{"compound": "SiH3(NEt2) adsorbed on α-quartz SiO2(0001) with 9.7 geminal silanols per nm²", "system": "coverage 0.70 per nm², intact", "method": "r2SCAN+rVV10", "remark": "this method missed its lab check", "E_ads (negative for stable adsorption) [eV]": -0.70}
{"compound": "RuCp2 adsorbed on amorphous Al2O3 with 7.2 F per nm²", "system": "intact molecule, surface coverage 0.90 nm^-2", "method": "rev-vdW-DF2//r2SCAN+rVV10", "remark": "not checked against measurements; one small patch, and a learned potential made the glass; the surface is metastable, as it has a lower form", "E_ads (negative for stable adsorption) [eV]": -0.88}
{"compound": "H₂O adsorbed on bare θ-TaN(0001), ending in Ta", "system": "intact molecule, surface coverage 1.12 nm^-2", "method": "vdW-DF2", "remark": "the same calculation in r2SCAN+rVV10 missed its lab check; the surface is metastable, as it has a lower form; at best metastable, as a reacted form is lower in r2SCAN+rVV10", "E_ads (negative for stable adsorption) [eV]": -0.63}
{"compound": "HNMe2 adsorbed on Si(100)-(2×1), with one F on each dimer atom", "system": "intact molecule, surface coverage 0.85 nm^-2", "method": "rev-vdW-DF2//r2SCAN+rVV10", "remark": "not checked against measurements", "E_ads (negative for stable adsorption) [eV]": -0.70}
{"compound": "MgCp2 adsorbed on β-Si3N4(0001) with 6.0 NH2 and 6.0 NH per nm²", "system": "intact molecule, surface coverage 0.67 nm^-2", "method": "RPBE-D3//r2SCAN+rVV10", "remark": "not checked against measurements; partly dissociated, with a bond stretched by over 18%", "E_ads (negative for stable adsorption) [eV]": -0.90}
{"compound": "CH₃CH₂CH₃ adsorbed on the Al/Rh-terminated RhAl(110) surface", "method": "rev-vdW-DF2", "remark": "this method missed its lab check", "adsorption energy (negative values indicate binding) [eV]": -0.38, "formation energy ΔEf with respect to gaseous CH₄ and H₂ [eV]": 0.96}
{"compound": "SiCl₂I₂ on the Si-terminated (021) facet of TiSi₂ in the C49 structure (axis convention a < c < b)", "method": "r2SCAN+rVV10//rev-vdW-DF2", "remark": "the same calculation in rev-vdW-DF2 missed its lab check", "adsorption energy (negative values indicate binding) [eV]": -0.49, "E_f (vs. HCl(g), SiH₄(g), HI(g), H₂(g)) [eV]": -3.48}
{"compound": "1,3-dimethylimidazol-2-ylidene adsorbed on hydroxylated monoclinic HfO2(-111), with 2.3 terminal OH and 2.3 bridging OH per nm²", "system": "intact molecule, surface coverage 0.76 nm^-2", "method": "RPBE-D3//r2SCAN+rVV10", "remark": "not checked against measurements", "E_ads (negative for stable adsorption) [eV]": -1.66}